First-principles data

Si (silicon), chromium-boron pair (Cr_{i}–B_{Si}), charge +1, spin 2, about Cs symmetry, nucleus: Si with 4 Si at 2.35 to 2.36 Å, 4.81 Å from the atom with the most spin, mean of 3 alike / r²SCAN on HSE06 geometries / spin density integrated over the atom's Voronoi cell 0.016 electrons
4H-silicon carbide, hydrogen-magnesium pair (H_{i}–Mg_{Si}), 4H polytype, charge 0, spin 1/2, on the quasi-cubic site of Si, about C1 symmetry, nucleus: Si with 4 C at 1.85 to 1.89 Å, 1.85 Å from the atom with the most spin, the lower in isotropic coupling's size of 2 such / DD-PBE0 on HSE06 geometries / spin density integrated over the atom's Voronoi cell 0.002 electrons
alpha-quartz silica, oxygen-phosphorus pair (O_{i}–P_{Si}), charge 0, spin 1/2, about C2 symmetry, nucleus: Si with 4 O at 1.61 to 1.62 Å, 3.2 Å from the atom with the most spin, mean of 2 alike / DFT-HSE06 / spin density integrated over the atom's Voronoi cell -0.001 electrons / s contribution to the site's PAW-sphere spin magnetisation -0.001 electrons / p-orbital spin population in the atom's PAW sphere -0.001 electrons / d-orbital spin population in the atom's PAW sphere 0.001 electrons
monoclinic hafnium oxide in P2_1/c, hafnium vacancy, charge -1, spin 1/2, about C1 symmetry, nucleus: Hf with 7 O at 2.02 to 2.26 Å, 3.1 Å from the atom with the most spin / r²SCAN on HSE06 geometries (remark: the state is in doubt) / spin density integrated over the atom's Voronoi cell 0.001 electrons
β-silicon nitride, iron on the silicon site, charge +1, spin 5/2, about Cs symmetry, nucleus: Si with 4 N at 1.71 to 1.76 Å, 3.23 Å from the atom with the most spin / DFT-HSE06 (remark: a state with opposed spins is lower; not HSE06's ground state) / spin density integrated over the atom's Voronoi cell 0.009 electrons / s contribution to the site's PAW-sphere spin magnetisation -0.003 electrons / p-orbital spin population in the atom's PAW sphere -0.004 electrons / d-orbital spin population in the atom's PAW sphere 0.008 electrons
InGaZnO4 (IGZO) in P2/m, vacancy-tin pair (V_{In}–Sn_{In}), Ga and Zn ordered in rows, charge -1, spin 1/2, on the In site with 6 O at a mean 2.19 Å and the In site with 6 O at a mean 2.19 Å, about C1 symmetry, nucleus: Sn with 6 O at 1.98 to 2.19 Å, part of the defect, 5.31 Å from the atom with the most spin / DFT-HSE06 / spin density integrated over the atom's Voronoi cell 0.000 electrons